Relaxed structures from a DFT study of these cases:
- C on N's site with added H near the interface of pseudomorphic Al0.25Ga0.75N on GaN(0001)
- C on N's site near the interface of pseudomorphic Al0.25Ga0.75N on GaN(0001)

They can include metastable forms and reference structures, such as a clean host or a free molecule. Learned potentials proposed many of the starting structures, and made any amorphous part.

A periodic cell (Al20CGa140HN159, charge +1, net moment 1 μB), relaxed in r2SCAN:
321
Lattice="12.7344 0 0 0 11.0283 0 0 0 25.7721" pbc="T T T"
N 3.179 1.848 0.667
N 9.545 1.848 0.664
N 6.362 1.85 0.711
N 12.73 1.851 0.711
N 1.586 4.605 0.711
N 4.772 4.603 0.709
N 7.951 4.604 0.709
N 11.138 4.604 0.707
N 3.18 7.366 0.71
N 6.363 7.363 0.663
N 9.543 7.366 0.705
N 12.729 7.365 0.663
N 1.589 10.123 0.707
N 4.771 10.12 0.709
N 7.955 10.119 0.71
N 11.134 10.121 0.708
Ga 1.592 0.935 1.33
Ga 4.766 0.933 1.332
Ga 7.959 0.932 1.33
Ga 11.131 0.934 1.327
Ga 3.18 3.68 1.328
Ga 6.362 3.686 1.342
Ga 9.543 3.68 1.325
Ga 12.728 3.688 1.336
Ga 1.582 6.449 1.323
Ga 4.779 6.445 1.324
Ga 7.948 6.446 1.327
Ga 11.138 6.448 1.317
Ga 3.179 9.206 1.335
Ga 6.362 9.194 1.329
Ga 9.544 9.201 1.339
Ga 12.728 9.201 1.321
N 1.588 0.937 3.293
N 4.768 0.935 3.292
N 7.955 0.932 3.29
N 11.134 0.938 3.289
N 3.179 3.686 3.291
N 6.361 3.688 3.298
N 9.541 3.686 3.284
N 12.729 3.694 3.295
N 4.777 6.443 3.283
N 7.95 6.446 3.287
N 1.584 6.456 3.287
N 11.131 6.451 3.273
N 3.178 9.213 3.288
N 6.361 9.2 3.289
N 9.544 9.205 3.294
N 12.727 9.215 3.279
Ga 6.363 1.85 3.923
Ga 3.179 1.851 3.93
Ga 9.543 1.853 3.925
Ga 12.726 1.855 3.916
Ga 1.589 4.613 3.905
Ga 4.771 4.607 3.923
Ga 7.953 4.608 3.92
Ga 11.128 4.615 3.903
Ga 3.192 7.375 3.893
Ga 6.363 7.364 3.923
Ga 9.54 7.367 3.916
Ga 12.713 7.379 3.892
Ga 1.585 10.126 3.919
Ga 4.773 10.124 3.92
Ga 7.951 10.123 3.922
Ga 11.133 10.128 3.917
N 3.206 7.386 5.85
N 12.704 7.391 5.845
N 6.365 1.849 5.883
N 3.178 1.853 5.893
N 9.545 1.854 5.884
N 12.732 1.858 5.883
N 1.599 4.637 5.876
N 4.769 4.603 5.887
N 7.952 4.606 5.879
N 11.128 4.62 5.857
N 6.362 7.36 5.882
N 9.539 7.367 5.876
N 1.586 10.126 5.882
N 4.774 10.123 5.879
N 7.951 10.121 5.881
N 11.129 10.132 5.875
Ga 1.59 6.51 6.386
Ga 1.585 0.935 6.524
Ga 4.778 0.928 6.51
Ga 7.956 0.928 6.517
Ga 11.134 0.937 6.518
Ga 3.176 3.692 6.516
Ga 6.366 3.683 6.517
Ga 9.546 3.691 6.51
Ga 12.721 3.721 6.496
Ga 4.773 6.44 6.509
Ga 7.953 6.441 6.511
Ga 11.13 6.453 6.499
Ga 3.184 9.212 6.512
Ga 6.364 9.198 6.513
Ga 9.542 9.204 6.512
Ga 12.718 9.221 6.506
H 1.171 5.697 8.431
N 1.539 6.647 8.358
N 1.601 0.903 8.484
N 4.803 0.887 8.469
N 7.96 0.917 8.474
N 11.117 0.908 8.473
N 3.258 3.622 8.486
C 0.03 3.669 8.489
N 6.377 3.668 8.477
N 9.542 3.685 8.47
N 4.766 6.418 8.471
N 7.948 6.427 8.47
N 11.127 6.453 8.464
N 3.18 9.178 8.475
N 6.367 9.178 8.471
N 9.536 9.187 8.473
N 12.706 9.243 8.465
Ga 3.228 1.758 9.12
Ga 6.377 1.83 9.118
Ga 9.544 1.845 9.113
Ga 12.703 1.797 9.135
Ga 4.807 4.59 9.134
Ga 7.956 4.597 9.116
Ga 11.115 4.614 9.112
Ga 6.363 7.347 9.111
Ga 3.206 7.35 9.12
Ga 9.522 7.356 9.113
Ga 12.654 7.445 9.119
Ga 1.587 10.1 9.119
Ga 4.783 10.086 9.115
Ga 7.949 10.109 9.114
Ga 11.11 10.122 9.12
Ga 1.666 4.145 9.328
N 0 1.802 11.101
N 3.191 1.82 11.073
N 6.369 1.823 11.073
N 9.553 1.828 11.066
N 4.787 4.583 11.084
N 7.969 4.587 11.069
N 11.148 4.587 11.074
N 0.001 7.343 11.056
N 3.182 7.328 11.062
N 6.366 7.339 11.063
N 9.55 7.338 11.066
N 1.591 10.093 11.072
N 4.778 10.092 11.069
N 7.955 10.1 11.069
N 11.14 10.095 11.073
N 1.63 4.552 11.162
Ga 1.598 0.898 11.73
Ga 4.785 0.897 11.723
Ga 7.963 0.907 11.716
Ga 11.134 0.899 11.729
Ga 12.716 3.641 11.742
Ga 6.383 3.661 11.712
Ga 9.55 3.659 11.717
Ga 1.592 6.427 11.714
Ga 4.782 6.421 11.722
Ga 7.958 6.423 11.716
Ga 11.144 6.43 11.717
Ga 3.184 9.175 11.705
Ga 6.37 9.175 11.716
Ga 9.546 9.179 11.706
Ga 12.733 9.184 11.723
Ga 3.241 3.638 11.781
N 3.185 9.175 13.646
N 9.55 9.178 13.648
N 1.629 0.923 13.683
N 4.749 0.922 13.676
N 7.993 0.926 13.671
N 11.111 0.923 13.681
N 3.2 3.621 13.71
N 9.556 3.63 13.671
N -0.001 3.661 13.669
N 6.374 3.664 13.653
N 1.561 6.437 13.666
N 4.808 6.439 13.674
N 7.929 6.44 13.671
N 11.176 6.44 13.669
N 0.001 9.143 13.673
N 6.369 9.143 13.67
Ga 0.002 1.819 14.305
Al 3.191 1.816 14.3
Ga 6.372 1.826 14.298
Al 9.552 1.827 14.284
Ga 1.596 4.583 14.301
Ga 4.791 4.588 14.311
Ga 7.963 4.586 14.297
Ga 11.142 4.587 14.303
Al 0.002 7.341 14.282
Ga 3.185 7.34 14.297
Al 6.37 7.343 14.282
Ga 9.55 7.343 14.294
Ga 1.595 10.094 14.299
Ga 4.778 10.094 14.296
Ga 7.96 10.099 14.294
Ga 11.141 10.095 14.299
N 3.186 1.826 16.184
N 9.552 1.831 16.173
N 6.369 1.866 16.248
N 1.563 4.569 16.249
N 7.931 4.569 16.247
N 0.001 7.343 16.17
N 6.369 7.344 16.171
N 3.184 7.379 16.246
N 9.552 7.38 16.245
N 1.624 10.081 16.248
N 4.745 10.082 16.247
N 7.991 10.084 16.245
N 11.112 10.082 16.248
N 0.002 1.864 16.253
N 4.811 4.571 16.256
N 11.174 4.571 16.25
Ga 1.599 0.912 16.861
Ga 4.773 0.912 16.86
Ga 7.966 0.915 16.856
Ga 11.136 0.914 16.857
Al 0.001 3.668 16.852
Ga 3.186 3.661 16.859
Al 6.371 3.668 16.855
Ga 9.552 3.661 16.858
Ga 1.586 6.429 16.858
Ga 4.784 6.432 16.859
Ga 7.954 6.43 16.855
Ga 11.149 6.431 16.857
Ga 0 9.174 16.856
Al 3.184 9.182 16.852
Ga 6.369 9.175 16.855
Al 9.55 9.183 16.85
N 0 3.673 18.74
N 6.368 3.672 18.741
N 3.183 9.186 18.74
N 9.55 9.187 18.738
N 1.624 0.934 18.812
N 4.743 0.934 18.811
N 7.992 0.935 18.808
N 11.108 0.934 18.809
N 3.184 3.635 18.81
N 9.55 3.635 18.809
N 1.558 6.449 18.809
N 4.808 6.45 18.81
N 7.925 6.449 18.808
N 11.175 6.449 18.808
N -0.001 9.148 18.808
N 6.367 9.149 18.807
Ga -0.001 1.841 19.415
Al 3.184 1.835 19.414
Ga 6.368 1.841 19.416
Al 9.55 1.835 19.413
Ga 1.586 4.589 19.416
Ga 4.781 4.589 19.415
Ga 7.953 4.589 19.415
Ga 11.148 4.589 19.415
Al -0.001 7.349 19.414
Al 6.367 7.35 19.413
Ga 3.183 7.356 19.416
Ga 9.55 7.356 19.414
Ga 1.597 10.102 19.416
Ga 4.769 10.102 19.416
Ga 7.964 10.103 19.414
Ga 11.136 10.102 19.414
N 3.182 1.84 21.301
N 9.549 1.839 21.3
N 6.365 7.354 21.3
N 12.733 7.354 21.301
N 6.365 1.877 21.371
N 12.732 1.878 21.37
N 1.557 4.577 21.371
N 4.806 4.578 21.37
N 7.924 4.577 21.37
N 11.173 4.578 21.37
N 3.182 7.392 21.371
N 9.549 7.392 21.369
N 1.623 10.092 21.371
N 4.74 10.091 21.371
N 7.989 10.092 21.369
N 11.107 10.092 21.369
Ga 1.596 0.925 21.972
Ga 4.767 0.924 21.973
Ga 7.963 0.924 21.973
Ga 11.134 0.925 21.972
Ga 3.182 3.67 21.973
Al 6.365 3.678 21.974
Ga 9.548 3.67 21.972
Al 12.732 3.678 21.973
Ga 1.583 6.439 21.973
Ga 4.78 6.439 21.973
Ga 7.95 6.439 21.972
Ga 11.146 6.439 21.972
Al 3.182 9.192 21.974
Ga 6.365 9.184 21.972
Al 9.548 9.193 21.972
Ga 12.732 9.185 21.972
N 1.623 0.947 23.928
N 4.737 0.946 23.929
N 7.99 0.945 23.929
N 11.104 0.946 23.928
N 3.18 3.642 23.93
N 9.546 3.642 23.928
N 6.363 3.681 23.866
N 12.731 3.682 23.866
N 1.554 6.46 23.93
N 4.807 6.459 23.929
N 7.92 6.459 23.927
N 11.173 6.46 23.928
N 3.18 9.197 23.866
N 6.364 9.156 23.928
N 9.546 9.197 23.864
N 12.73 9.158 23.928
Al 3.18 1.845 24.537
Ga 6.364 1.849 24.529
Al 9.546 1.845 24.536
Ga 12.73 1.849 24.527
Ga 1.585 4.6 24.527
Ga 4.776 4.599 24.527
Ga 7.951 4.599 24.526
Ga 11.142 4.599 24.525
Ga 3.181 7.363 24.527
Al 6.364 7.359 24.535
Ga 9.545 7.364 24.524
Al 12.73 7.36 24.534
Ga 1.592 10.115 24.525
Ga 4.769 10.114 24.527
Ga 7.959 10.114 24.528
Ga 11.134 10.115 24.525

A periodic cell (Al20CGa140HN159, charge +2), relaxed in r2SCAN:
321
Lattice="12.7344 0 0 0 11.0283 0 0 0 25.7721" pbc="T T T"
N 3.184 1.838 0.664
N 6.367 1.839 0.708
N 9.547 1.834 0.66
N 12.732 1.839 0.714
N 1.592 4.595 0.715
N 4.779 4.596 0.707
N 7.957 4.595 0.706
N 11.144 4.592 0.714
N 0.001 7.352 0.665
N 3.187 7.358 0.709
N 6.37 7.353 0.664
N 9.552 7.351 0.709
N 1.593 10.108 0.709
N 4.775 10.11 0.709
N 7.961 10.107 0.709
N 11.14 10.103 0.709
Ga 1.6 0.921 1.325
Ga 4.772 0.923 1.328
Ga 7.962 0.919 1.327
Ga 11.131 0.916 1.319
Ga 0.003 3.675 1.336
Ga 3.191 3.669 1.323
Ga 6.369 3.674 1.334
Ga 9.547 3.664 1.318
Ga 1.592 6.443 1.323
Ga 4.785 6.438 1.325
Ga 7.956 6.435 1.325
Ga 11.15 6.437 1.325
Ga 0.002 9.184 1.327
Ga 3.187 9.195 1.338
Ga 6.368 9.185 1.328
Ga 9.55 9.186 1.338
N 1.593 0.921 3.288
N 4.77 0.926 3.289
N 7.954 0.916 3.289
N 11.126 0.909 3.279
N 0.002 3.675 3.308
N 3.19 3.677 3.285
N 6.367 3.674 3.288
N 9.54 3.664 3.278
N 1.598 6.444 3.285
N 4.782 6.439 3.286
N 7.958 6.434 3.286
N 11.147 6.433 3.289
N 0.002 9.186 3.29
N 3.185 9.201 3.293
N 6.365 9.19 3.288
N 9.545 9.182 3.294
Ga 3.181 1.843 3.924
Ga 6.364 1.839 3.921
Ga 9.541 1.831 3.922
Ga 12.721 1.82 3.891
Ga 1.599 4.603 3.878
Ga 4.784 4.602 3.913
Ga 7.953 4.596 3.909
Ga 11.125 4.591 3.892
Ga 0.003 7.35 3.924
Ga 9.55 7.345 3.922
Ga 3.195 7.366 3.914
Ga 6.371 7.357 3.925
Ga 1.59 10.111 3.924
Ga 4.778 10.117 3.92
Ga 7.955 10.107 3.922
Ga 11.137 10.097 3.911
N 12.69 1.755 5.841
N 11.066 4.589 5.844
N 1.827 4.738 5.828
N 3.177 1.849 5.886
N 6.367 1.843 5.882
N 9.542 1.829 5.887
N 4.826 4.617 5.871
N 7.94 4.606 5.869
N 0.01 7.341 5.886
N 9.559 7.331 5.882
N 3.233 7.409 5.872
N 6.383 7.364 5.882
N 1.591 10.117 5.885
N 4.79 10.131 5.878
N 7.963 10.104 5.882
N 11.13 10.062 5.871
Ga 11.091 0.831 6.525
Ga 1.587 0.926 6.529
Ga 4.78 0.926 6.523
Ga 7.945 0.907 6.524
Ga 3.299 3.669 6.534
Ga 6.379 3.676 6.524
Ga 9.468 3.669 6.525
H 1.129 4.36 6.463
Ga 7.961 6.435 6.522
Ga 11.152 6.42 6.529
Ga 4.798 6.45 6.521
Ga 1.655 6.552 6.534
Ga 0.002 9.187 6.522
Ga 3.205 9.23 6.523
Ga 6.37 9.197 6.521
Ga 9.538 9.162 6.522
Ga 12.297 3.409 6.639
N 1.584 0.918 8.479
N 4.768 0.927 8.476
N 7.947 0.913 8.476
N 11.121 0.883 8.477
N 3.211 3.684 8.474
N 6.365 3.676 8.479
N 9.522 3.672 8.477
C 12.732 3.67 8.468
N 4.782 6.442 8.475
N 7.956 6.428 8.476
N 11.139 6.428 8.479
N 1.617 6.466 8.474
N 3.189 9.208 8.478
N 6.363 9.194 8.476
N 9.541 9.174 8.478
N 12.73 9.185 8.476
Ga 3.175 1.846 9.123
Ga 6.359 1.839 9.125
Ga 9.537 1.828 9.124
Ga 1.592 4.606 9.105
Ga 4.782 4.61 9.133
Ga 7.941 4.599 9.136
Ga 0.003 7.345 9.123
Ga 9.537 7.344 9.13
Ga 3.199 7.37 9.131
Ga 6.367 7.361 9.122
Ga 1.584 10.103 9.126
Ga 4.777 10.122 9.126
Ga 7.95 10.107 9.125
Ga 11.13 10.083 9.133
Ga 12.707 1.808 9.159
Ga 11.108 4.593 9.163
N 3.179 1.841 11.068
N 6.364 1.837 11.074
N 9.546 1.835 11.069
N 12.725 1.816 11.098
N 1.601 4.604 11.07
N 4.775 4.601 11.077
N 7.957 4.596 11.079
N 11.121 4.6 11.098
N 0 7.35 11.067
N 9.549 7.346 11.075
N 3.188 7.356 11.076
N 6.369 7.354 11.068
N 1.588 10.109 11.073
N 4.778 10.115 11.074
N 7.955 10.109 11.073
N 11.141 10.102 11.077
Ga 1.599 0.917 11.73
Ga 4.772 0.923 11.723
Ga 7.956 0.917 11.724
Ga 11.131 0.911 11.735
Ga 0.007 3.677 11.704
Ga 3.184 3.678 11.722
Ga 6.364 3.674 11.717
Ga 9.541 3.666 11.737
Ga 1.596 6.435 11.723
Ga 4.781 6.437 11.727
Ga 7.956 6.433 11.728
Ga 11.146 6.44 11.733
Ga 0.001 9.186 11.725
Ga 3.188 9.194 11.714
Ga 6.367 9.19 11.724
Ga 9.547 9.188 11.716
N -0.001 3.676 13.646
N 1.622 0.936 13.678
N 4.742 0.938 13.674
N 7.986 0.935 13.675
N 11.105 0.934 13.682
N 3.182 3.641 13.674
N 9.545 3.636 13.682
N 6.365 3.676 13.654
N 7.926 6.45 13.677
N 1.561 6.453 13.674
N 4.806 6.452 13.676
N 11.172 6.453 13.68
N 3.182 9.192 13.651
N 6.365 9.155 13.674
N 9.548 9.188 13.653
N 12.733 9.154 13.675
Al 3.182 1.839 14.287
Ga 6.364 1.838 14.301
Al 9.545 1.835 14.292
Ga 12.73 1.838 14.297
Ga 1.589 4.596 14.297
Ga 4.772 4.596 14.3
Ga 7.954 4.595 14.304
Ga 11.141 4.593 14.298
Al 0 7.352 14.288
Ga 3.182 7.354 14.299
Al 6.365 7.353 14.287
Ga 9.547 7.352 14.303
Ga 1.59 10.108 14.301
Ga 4.773 10.111 14.299
Ga 7.956 10.108 14.301
Ga 11.139 10.105 14.303
N 3.183 1.838 16.175
N 9.549 1.836 16.179
N 6.366 1.873 16.249
N 12.733 1.873 16.247
N 1.56 4.577 16.247
N 4.805 4.577 16.249
N 11.172 4.576 16.248
N 0 7.352 16.176
N 3.183 7.388 16.248
N 6.367 7.352 16.175
N 1.621 10.091 16.25
N 4.744 10.091 16.248
N 7.989 10.091 16.249
N 7.926 4.577 16.251
N 9.55 7.387 16.251
N 11.111 10.09 16.251
Ga 1.597 0.923 16.856
Ga 4.768 0.922 16.857
Ga 7.963 0.921 16.859
Ga 11.136 0.922 16.858
Al 0 3.676 16.852
Ga 3.182 3.669 16.857
Al 6.366 3.675 16.853
Ga 9.55 3.668 16.858
Ga 1.586 6.436 16.857
Ga 4.781 6.437 16.857
Ga 7.952 6.436 16.859
Ga 11.149 6.436 16.857
Ga 0 9.182 16.859
Al 3.183 9.19 16.852
Ga 6.366 9.183 16.857
Al 9.55 9.189 16.854
N -0.001 3.676 18.741
N 6.365 3.676 18.741
N 3.182 9.19 18.741
N 9.55 9.19 18.742
N 1.623 0.938 18.81
N 4.741 0.938 18.81
N 7.99 0.937 18.811
N 11.109 0.937 18.811
N 3.182 3.638 18.81
N 9.55 3.638 18.811
N 1.558 6.451 18.81
N 4.807 6.452 18.81
N 7.925 6.452 18.811
N 11.175 6.451 18.81
N -0.001 9.152 18.811
N 6.366 9.152 18.81
Al 3.182 1.838 19.413
Ga 6.365 1.844 19.414
Al 9.55 1.837 19.413
Ga 12.733 1.844 19.414
Ga 1.585 4.591 19.414
Ga 4.779 4.591 19.414
Ga 7.952 4.591 19.414
Ga 11.147 4.591 19.414
Al -0.001 7.351 19.413
Ga 3.182 7.358 19.414
Al 6.366 7.352 19.413
Ga 9.55 7.358 19.414
Ga 1.596 10.106 19.414
Ga 4.768 10.106 19.414
Ga 7.963 10.105 19.414
Ga 11.136 10.105 19.414
N 3.183 1.838 21.302
N 9.551 1.837 21.302
N 0 7.351 21.302
N 6.367 7.352 21.301
N 0 1.875 21.372
N 6.367 1.875 21.371
N 1.559 4.576 21.372
N 4.807 4.576 21.371
N 7.926 4.575 21.371
N 11.175 4.575 21.372
N 3.183 7.39 21.371
N 9.551 7.389 21.371
N 1.624 10.09 21.371
N 4.742 10.09 21.371
N 7.991 10.089 21.371
N 11.11 10.089 21.372
Ga 1.598 0.922 21.97
Ga 4.769 0.922 21.97
Ga 7.965 0.921 21.969
Ga 11.136 0.922 21.97
Al 0 3.675 21.973
Ga 3.184 3.668 21.97
Al 6.367 3.675 21.971
Ga 9.551 3.668 21.97
Ga 1.586 6.436 21.971
Ga 4.782 6.436 21.969
Ga 7.953 6.436 21.969
Ga 11.149 6.436 21.97
Ga 0 9.182 21.97
Al 3.184 9.19 21.971
Ga 6.367 9.182 21.97
Al 9.551 9.189 21.971
N 1.625 0.939 23.93
N 4.739 0.939 23.928
N 7.991 0.938 23.927
N 11.107 0.938 23.93
N 3.182 3.636 23.93
N 9.55 3.636 23.93
N 0 3.676 23.869
N 6.366 3.675 23.866
N 1.557 6.453 23.931
N 4.81 6.454 23.929
N 7.924 6.453 23.928
N 11.177 6.452 23.93
N -0.001 9.149 23.929
N 3.183 9.191 23.866
N 6.366 9.15 23.929
N 9.549 9.189 23.866
Al 3.183 1.838 24.533
Ga 6.365 1.841 24.523
Al 9.548 1.836 24.53
Ga 12.732 1.841 24.525
Ga 1.588 4.593 24.525
Ga 4.778 4.594 24.522
Ga 7.954 4.593 24.521
Ga 11.145 4.592 24.524
Al -0.001 7.352 24.533
Ga 3.184 7.357 24.523
Al 6.367 7.353 24.533
Ga 9.549 7.355 24.523
Ga 1.594 10.107 24.523
Ga 4.771 10.108 24.524
Ga 7.961 10.107 24.523
Ga 11.138 10.105 24.523

A periodic cell (Al20CGa140HN159, charge +2), relaxed in r2SCAN:
321
Lattice="12.7344 0 0 0 11.0283 0 0 0 25.7721" pbc="T T T"
N 3.18 1.848 0.665
N 6.363 1.85 0.71
N 9.545 1.848 0.661
N 12.73 1.85 0.708
N 1.587 4.605 0.709
N 4.774 4.603 0.708
N 7.952 4.604 0.707
N 11.139 4.603 0.704
N 3.182 7.366 0.709
N 6.364 7.363 0.663
N 9.543 7.366 0.703
N 12.73 7.365 0.661
N 1.59 10.122 0.705
N 4.772 10.12 0.708
N 7.955 10.118 0.709
N 11.134 10.12 0.705
Ga 1.593 0.934 1.327
Ga 4.768 0.933 1.33
Ga 7.96 0.931 1.329
Ga 11.131 0.934 1.323
Ga 3.182 3.68 1.326
Ga 6.364 3.685 1.341
Ga 9.545 3.68 1.323
Ga 12.73 3.688 1.333
Ga 1.583 6.449 1.32
Ga 4.78 6.444 1.323
Ga 7.95 6.446 1.326
Ga 11.14 6.447 1.315
Ga 3.181 9.206 1.333
Ga 6.364 9.194 1.328
Ga 9.546 9.2 1.337
Ga 12.73 9.201 1.319
N 1.591 0.935 3.289
N 4.769 0.934 3.291
N 7.956 0.931 3.288
N 11.134 0.937 3.283
N 3.182 3.684 3.288
N 6.362 3.687 3.296
N 9.544 3.685 3.281
N 12.731 3.691 3.289
N 4.778 6.441 3.281
N 7.952 6.445 3.285
N 11.132 6.449 3.27
N 1.585 6.455 3.283
N 3.18 9.212 3.286
N 6.362 9.198 3.288
N 9.545 9.203 3.292
N 12.728 9.214 3.276
Ga 6.363 1.849 3.924
Ga 3.178 1.851 3.931
Ga 9.543 1.853 3.925
Ga 12.725 1.853 3.916
Ga 1.589 4.613 3.906
Ga 4.77 4.606 3.924
Ga 7.954 4.607 3.921
Ga 11.13 4.613 3.907
Ga 3.191 7.374 3.894
Ga 6.362 7.363 3.924
Ga 9.541 7.365 3.918
Ga 12.713 7.378 3.893
Ga 1.584 10.126 3.92
Ga 4.772 10.124 3.921
Ga 7.951 10.122 3.922
Ga 11.133 10.128 3.917
N 3.209 7.384 5.848
N 12.707 7.388 5.843
N 0.002 1.849 5.87
N 6.368 1.847 5.881
N 3.182 1.851 5.89
N 9.549 1.852 5.882
N 1.607 4.635 5.866
N 4.774 4.601 5.886
N 7.958 4.603 5.879
N 11.138 4.614 5.854
N 6.366 7.358 5.88
N 9.543 7.363 5.875
N 1.59 10.122 5.879
N 4.777 10.121 5.878
N 7.954 10.119 5.88
N 11.132 10.128 5.873
Ga 1.594 6.503 6.388
Ga 1.587 0.934 6.524
Ga 4.781 0.926 6.513
Ga 7.961 0.927 6.519
Ga 11.142 0.936 6.517
Ga 0.003 3.709 6.516
Ga 3.178 3.691 6.52
Ga 6.371 3.681 6.52
Ga 9.556 3.691 6.517
Ga 4.777 6.438 6.511
Ga 7.958 6.439 6.515
Ga 11.137 6.445 6.506
Ga 3.187 9.21 6.514
Ga 6.367 9.196 6.516
Ga 9.546 9.201 6.515
Ga 12.722 9.218 6.507
H 1.168 5.702 8.44
N 1.539 6.651 8.355
N 1.602 0.902 8.481
N 4.804 0.887 8.468
N 7.962 0.916 8.473
N 11.118 0.908 8.47
N 3.256 3.622 8.486
C 0.024 3.676 8.48
N 6.378 3.668 8.477
N 9.546 3.687 8.473
N 4.767 6.418 8.47
N 7.949 6.427 8.47
N 11.127 6.451 8.466
N 3.182 9.179 8.473
N 6.368 9.177 8.47
N 9.537 9.186 8.472
N 12.706 9.244 8.463
Ga 3.226 1.76 9.122
Ga 6.376 1.83 9.122
Ga 9.545 1.848 9.116
Ga 12.701 1.809 9.132
Ga 4.803 4.589 9.137
Ga 7.957 4.596 9.12
Ga 11.135 4.606 9.127
Ga 3.203 7.35 9.123
Ga 6.362 7.346 9.115
Ga 9.524 7.354 9.117
Ga 12.652 7.446 9.123
Ga 1.585 10.102 9.122
Ga 4.782 10.086 9.119
Ga 7.948 10.109 9.117
Ga 11.11 10.123 9.123
Ga 1.653 4.142 9.329
N -0.001 1.804 11.098
N 3.192 1.819 11.073
N 6.37 1.823 11.073
N 9.553 1.829 11.067
N 4.787 4.582 11.084
N 7.968 4.587 11.07
N 11.142 4.591 11.087
N 0.001 7.343 11.057
N 3.182 7.327 11.062
N 6.366 7.338 11.063
N 9.549 7.338 11.068
N 1.591 10.093 11.072
N 4.778 10.091 11.069
N 7.955 10.099 11.069
N 11.14 10.096 11.073
N 1.63 4.552 11.163
Ga 1.597 0.9 11.732
Ga 4.785 0.897 11.726
Ga 7.964 0.907 11.719
Ga 11.136 0.901 11.732
Ga 12.714 3.644 11.744
Ga 6.383 3.66 11.715
Ga 9.55 3.66 11.724
Ga 1.591 6.426 11.716
Ga 4.782 6.42 11.725
Ga 7.958 6.423 11.72
Ga 11.143 6.431 11.724
Ga -0.001 9.184 11.726
Ga 3.184 9.175 11.708
Ga 6.37 9.174 11.719
Ga 9.547 9.18 11.709
Ga 3.239 3.638 11.783
N 3.185 9.175 13.647
N 9.55 9.178 13.649
N 1.629 0.923 13.683
N 4.749 0.922 13.676
N 7.992 0.926 13.672
N 11.11 0.923 13.682
N 3.2 3.621 13.71
N 9.554 3.63 13.676
N -0.001 3.661 13.671
N 6.373 3.664 13.653
N 1.56 6.438 13.667
N 4.807 6.439 13.675
N 7.929 6.44 13.672
N 11.175 6.442 13.673
N 0 9.143 13.674
N 6.369 9.142 13.671
Ga 0.001 1.819 14.307
Al 3.19 1.816 14.302
Ga 6.37 1.826 14.3
Al 9.55 1.827 14.287
Ga 1.595 4.584 14.303
Ga 4.789 4.588 14.313
Ga 7.962 4.586 14.3
Ga 11.14 4.587 14.305
Al 0.001 7.342 14.285
Ga 3.184 7.34 14.298
Al 6.368 7.343 14.284
Ga 9.549 7.343 14.298
Ga 1.594 10.095 14.301
Ga 4.777 10.094 14.298
Ga 7.959 10.099 14.297
Ga 11.14 10.096 14.301
N 3.185 1.826 16.185
N 9.551 1.831 16.176
N 6.368 1.866 16.25
N 7.93 4.57 16.249
N 0.001 7.343 16.173
N 6.368 7.344 16.172
N 3.184 7.379 16.247
N 9.551 7.38 16.247
N 1.623 10.082 16.249
N 4.745 10.082 16.247
N 7.99 10.084 16.247
N 11.112 10.082 16.25
N 0.001 1.864 16.254
N 1.563 4.57 16.251
N 4.81 4.571 16.257
N 11.173 4.571 16.252
Ga 1.598 0.912 16.861
Ga 4.772 0.912 16.86
Ga 7.965 0.915 16.857
Ga 11.135 0.914 16.858
Al 0.001 3.668 16.853
Ga 3.185 3.661 16.859
Al 6.37 3.668 16.855
Ga 9.551 3.662 16.858
Ga 1.586 6.429 16.858
Ga 4.783 6.432 16.859
Ga 7.953 6.43 16.856
Ga 11.149 6.431 16.857
Ga 0 9.175 16.857
Al 3.184 9.182 16.852
Ga 6.368 9.175 16.855
Al 9.55 9.183 16.851
N 6.366 3.673 18.743
N 12.733 3.674 18.741
N 3.182 9.187 18.741
N 9.548 9.187 18.74
N 1.623 0.934 18.813
N 4.742 0.934 18.812
N 7.99 0.935 18.809
N 11.107 0.935 18.81
N 3.182 3.636 18.811
N 9.549 3.636 18.811
N 1.557 6.45 18.81
N 7.924 6.449 18.809
N 4.806 6.45 18.811
N 11.174 6.45 18.81
N 6.365 9.15 18.808
N 12.732 9.15 18.809
Al 3.182 1.836 19.413
Ga 6.366 1.842 19.415
Al 9.548 1.836 19.412
Ga 12.732 1.842 19.413
Ga 1.584 4.59 19.413
Ga 4.779 4.59 19.414
Ga 7.952 4.59 19.414
Ga 11.146 4.59 19.413
Ga 3.181 7.357 19.414
Al 6.365 7.351 19.412
Ga 9.548 7.357 19.413
Al 12.732 7.351 19.412
Ga 1.595 10.103 19.414
Ga 4.768 10.103 19.414
Ga 7.962 10.104 19.413
Ga 11.134 10.104 19.412
N 3.181 1.84 21.302
N 9.547 1.84 21.301
N 6.364 7.355 21.301
N 12.731 7.355 21.301
N 6.364 1.878 21.371
N 12.731 1.879 21.371
N 1.556 4.579 21.371
N 4.805 4.579 21.371
N 7.923 4.578 21.37
N 11.172 4.579 21.37
N 3.181 7.393 21.372
N 9.547 7.393 21.37
N 1.621 10.093 21.372
N 4.74 10.092 21.371
N 7.988 10.093 21.37
N 11.106 10.093 21.37
Ga 1.595 0.926 21.968
Ga 4.766 0.925 21.97
Ga 7.961 0.925 21.969
Ga 11.132 0.926 21.968
Ga 3.18 3.672 21.969
Al 6.364 3.679 21.971
Ga 9.547 3.672 21.968
Al 12.731 3.679 21.97
Ga 1.582 6.44 21.969
Ga 4.779 6.439 21.969
Ga 7.949 6.439 21.968
Ga 11.145 6.44 21.968
Al 3.18 9.193 21.971
Ga 6.364 9.186 21.969
Al 9.546 9.194 21.969
Ga 12.73 9.186 21.968
N 1.621 0.948 23.928
N 4.735 0.947 23.929
N 7.987 0.946 23.928
N 11.102 0.947 23.927
N 3.178 3.644 23.929
N 9.544 3.643 23.927
N 6.362 3.682 23.866
N 12.73 3.684 23.865
N 1.552 6.461 23.929
N 4.805 6.46 23.929
N 7.918 6.46 23.927
N 11.171 6.461 23.927
N 3.179 9.198 23.867
N 6.362 9.158 23.928
N 9.544 9.198 23.864
N 12.729 9.159 23.928
Al 3.178 1.846 24.533
Ga 6.361 1.85 24.525
Al 9.543 1.846 24.531
Ga 12.728 1.85 24.521
Ga 1.583 4.602 24.522
Ga 4.773 4.6 24.523
Ga 7.949 4.601 24.522
Ga 11.139 4.601 24.52
Ga 3.178 7.364 24.522
Al 6.362 7.361 24.532
Ga 9.543 7.365 24.52
Al 12.728 7.362 24.53
Ga 1.589 10.117 24.52
Ga 4.767 10.116 24.523
Ga 7.956 10.115 24.524
Ga 11.131 10.117 24.52
